InGaZnO4 with an amorphous structure, Zn atom (bonded to 5 O; 2.42 Å from the defect) at an O vacancy (charge +2; the missing O was bonded to 1 In, 1 Ga and 2 Zn; nearest metals Zn at 2.2 Å, Zn at 2.4 Å, Ga at 2.5 Å, In at 2.6 Å and Ga at 3.5 Å) | DFT (r2SCAN) (remark: such values missed their lab check; a learned potential made the glass; the sign means little, as η is near 1) | quadrupole coupling C_Q of ⁶⁷Zn: 11.8 MHz | field-gradient asymmetry η: 0.92
amorphous In-Ga-Zn oxide (In:Ga:Zn = 4:1:1), O atom (bonded to 2 In and 1 Ga; 3.97 Å from the defect) at an O vacancy (charge +2; the missing O was bonded to 4 In; nearest metals In at 2.2 Å, In at 2.5 Å, In at 2.5 Å, In at 2.6 Å and In at 3.1 Å) | DFT (r2SCAN) (remark: not checked against measurements; a learned potential made the glass; without the cell's charged background, about 0.2 eV higher per unit of positive charge; with the core hole its sign may differ) | initial-state O 1s binding-energy shift (relative to its element's mean in the defect-free film): 0.56 eV | initial-state O 1s binding-energy shift (relative to the same atom without the defect): 0.21 eV
reaction Co(Me-amd)2(g) + 8 N2O(g) → Co(s) + 4 CO2(g) + 4 HCN(g) + 7 H2(g) + 8 N2(g), Me-amd: N,N'-dimethylacetamidinate | rev-vdW-DF2 (remark: this method missed its lab check, putting depositions too far uphill) | electronic reaction energy: -11.48 eV | reaction free energy with each gas at 1 bar (200 °C): -22.59 eV | reaction free energy with each gas at 1 bar (300 °C): -24.47 eV | reaction free energy with each gas at 1 bar (400 °C): -26.39 eV
tetragonal (P42/nmc) Hf0.5Zr0.5O2 with Cr on 12.5% of the cation sites and compensating vacancies on 3.12% of the O sites, stress-free, one quasi-random Hf14Zr14Cr4O62 cell | DFT (LDA) (remark: the same calculation in r2SCAN+rVV10 missed its lab check; the tetragonal cell is distorted, and is tetragonal only on average) | energy relative to the polar Pca21 phase: 4.0 meV per formula unit
surface reaction MoF6_ad → MoF5_ad + F_ad on Si-terminated Mo3Si(110) in the presence of 14.8 coadsorbed H per nm², 1.35 nm² cell | rev-vdW-DF2 (remark: this method missed its lab check on clean surfaces' barriers; any barrier to entering the layer is left out) | energy of the transition state relative to the gas-phase reactant: -1.50 eV
amorphous Ga-Zn oxide (Ga:Zn = 2:1), Ga atom (bonded to 4 O at 1.85 to 1.93 Å), defect-free, quenched sample 4 | DFT (r2SCAN) (remark: such values missed their lab check; a learned potential made the glass) | quadrupole coupling C_Q of ⁷¹Ga: 13.5 MHz | field-gradient asymmetry η: 0.64
Mg_Ga-H complex near the a-HfO2/a-InGaZnO4 interface, 3.1 Å into the amorphous InGaZnO4 from interface 1 | DFT (r2SCAN) (remark: one site in one model; one charge is only metastable; the glass itself may hold the carrier; the same calculation in HSE06 missed its lab check) | transition level above valence band of amorphous InGaZnO4 (+1/0): -0.45 eV
hydroxylated β-Ga2O3(010) surface (5.8 terminal OH nm⁻², 5.8 bridging OH nm⁻²), reaction O-GaEt2* + N2O → O-GaEt(OEt)* + N2 (oxidant's insertion; following O-H* + GaEt3 → O-GaEt2* + C2H6; the grafted Ga is bonded to one O and one OH of the surface), 1.37 nm² cell | RPBE//r2SCAN+rVV10 (remark: not checked against measurements) | adsorption energy before reaction (negative if bound): 0.30 eV | reaction energy (from the separated reactants to the separated products): -2.85 eV | reaction energy (from the separated reactants to the separated products, at the best site found): -3.01 eV | reaction energy (from the separated reactants to the adsorbed products, before desorption): -2.68 eV | desorption energy of the gaseous product: -0.16 eV
titanium(III) nitride (Fm-3m), P bound to the N vacancy, P next to 6 Ti, including the vacancy's formation, P taken from P2 gas, removed N referred to the pure element | DFT (r2SCAN) (remark: not checked against measurements) | solution energy (without zero-point energy): 3.52 eV | solution energy (with zero-point energy): 3.58 eV
baddeleyite (zirconium(IV) oxide), substitutional Mn on the Zr site (Mn_Zr), charge -2, spin 5/2, about C1 symmetry, nucleus: O with 3 Zr at 2.10 to 2.21 Å and 1 Mn at 2.33 Å, 2.33 Å from the atom with the most spin | hybrid DFT (HSE06) | net p spin on the atom (in its PAW sphere): 0.017 electrons
aluminium nitride, vacancy–vacancy defect pair (Va_Al–Va_N), net spin 1 μB at charge +3 and 0 μB at charge +2, in a metastable form at charge +2 | DFT (r2SCAN) (remark: the spin is unsure; may be a broken-symmetry spin state; one charge would lose its carrier to a band; such barriers missed their lab check, and real ones can be far lower) | classical capture barrier from the configuration-coordinate curves (hole capture at charge +2): 0.26 eV | Marcus capture barrier (hole capture at charge +2): 0.26 eV
zinc-blende SiGe, substitutional Co on the Si site (Co_Si), an ordered alloy, charge 0, spin 1/2, about C3v symmetry, nucleus: Co with 4 Ge at 2.35 to 2.40 Å, part of the defect and with the most spin | DD-PBE0 on HSE06 geometries (remark: transition-metal guests' couplings missed their lab check; may be spin-contaminated; the orbital term is left out, and may be large) | isotropic ⁵⁹Co hyperfine coupling a: -78.7 MHz | axial ⁵⁹Co hyperfine coupling b (A∥ = a + 2b): 68.1 MHz